First-principles data

formula & space group & theory & formation energy [eV per atom] \\
\hline
NiPt5Fe2 & I4/mmm & HSE06 & -0.49 \\
WAg$_2$Ni & Pmmm & PET-OMat-S (machine-learned potential) & 0.58 \\